{"formula": "hexagonal CdSe", "case": "F(i) center", "xc": "HSE06", "distance between F and its nearest neighbor Se in the +1 charge state [Å]": 1.85}